First-principles data

CaCdO2 in No. 152 by WC → atomic volume 16 Å³/atom
ordered Ti2Mo0.5W0.5C2 in No. 6 by DFT-PBEsol → atomic volume 11 Å³/atom
Cu5NiCo2 in No. 139 by DFT-PBEsol → K_0 186 GPa
W2CuPd3 in No. 25 by DFT-PBEsol → atomic volume 14 Å³/atom